Formula; Space group; Method; Mean atomic volume [Å³/atom]
LaIn4; Cmmm; r2SCAN meta-GGA; 26.9
Ti2NbGa; Cmcm; r2SCAN meta-GGA; 16.4
Cs2MnCl5; P4/mmm; r²SCAN+U+rVV10; 32.3
magnesium cobalt pyrophosphate; C2; r²SCAN+U; 10.7